DFT results

With r2SCAN, we obtain for a Si vacancy with added H near the interface of SiO2 on the polar faces of 4H-SiC (3.2 Å into the 4H-SiC from interface 1, the Si face, (0001), of 4H-SiC against SiO2) (remark: one site in one model; a metastable level in HSE06; the defect moves or rebonds away from this site; a broken-symmetry spin state; the same calculation in HSE06 missed its lab check) an ε(+1/0) − E_VBM, 4H-SiC of 0.70 eV.